Simulation summary

| formula | space group | system | theory | remark | ω_max(Γ) [cm⁻¹] |
|---|---|---|---|---|---|
| Ir2 Ni1 Si2 | P-3m1 | - | r2SCAN meta-GGA | without LO-TO splitting | 382 |
| Al1 Li1 Ni1 Sc1 | F-43m | - | HSE06 hybrid DFT | without LO-TO splitting | 439 |
| MoPt5 | P4/mmm | - | PET-OMat-S (machine-learned potential) | without LO-TO splitting | 213 |
| Cu1 Te4 Ti2 | C2/m | - | DFT (PBEsol) | without LO-TO splitting | 263 |
| Al7 Ca1 Sr2 | P-4m2 | - | r2SCAN meta-GGA | without LO-TO splitting | 347 |
| Cd8 S6 Se1 Te1 | Pm | - | SevenNet-0 (machine-learned potential) | without LO-TO splitting | 255 |
| C4H10Se | P2_1 | pressure: 4 GPa | r2SCAN+D3(BJ) | without LO-TO splitting | 3188 |
| Ga4 Hg1 In1 Se8 | P-42m | - | DFT (PBEsol) | without LO-TO splitting | 235 |
| NbCr4Mo2 | R-3m | - | MACE-MPA-0 (machine-learned potential) | without LO-TO splitting | 270 |
| C16H8N2 | P-1 | at 3 GPa | PET-OMat-S+D3(BJ) (machine-learned potential) | without LO-TO splitting | 3180 |
| CoCu3Al | I4mm | - | DFT (PBEsol) | without LO-TO splitting | 303 |
| Hf3 Pt1 S2 Se6 | P2/m | - | PET-OMat-S+D3(BJ) (machine-learned potential) | without LO-TO splitting | 312 |
| C4H4O2 | P-1 | pressure: 4 GPa | rVV10 | without LO-TO splitting | 3065 |
| Mo1 S3 Se1 W1 | - | 2D sheet, in-plane uniaxial ε = -1%, ⊥ shortest lattice translation | HSE06 hybrid DFT | without LO-TO splitting | 463 |
| Hg2 Mg2 Se1 Te3 | P3m1 | - | MACE-MPA-0 (machine-learned potential) | without LO-TO splitting | 246 |
| Ti4 W5 | I4/mmm | - | EAM (force field) | without LO-TO splitting | 294 |
| Co6Pt2FeNi | Amm2 | - | EAM (force field) | without LO-TO splitting | 304 |
| ludlamite H8Fe3P2O12 | - | - | DFT (PBEsol) | without LO-TO splitting | 3095 |
| Ni3 Se2 Tl2 | R-3m | - | PET-OMat-S (machine-learned potential) | without LO-TO splitting | 315 |
| Ga7P6Sb | R3m | - | PET-OMat-S (machine-learned potential) | without LO-TO splitting | 367 |
| Cu7 V1 | Fm-3m | - | MACE-MPA-0 (machine-learned potential) | without LO-TO splitting | 248 |
| Hg6 S7 Se2 Te1 Zn4 | Pm | - | Stillinger-Weber (force field) | without LO-TO splitting | 443 |
| SnGe9Si2 | P-4m2 | - | GFN1-xTB (tight binding) | without LO-TO splitting | 313 |
| rock-salt YAs | Fm-3m | - | MACE-MPA-0 (machine-learned potential) | without LO-TO splitting | 165 |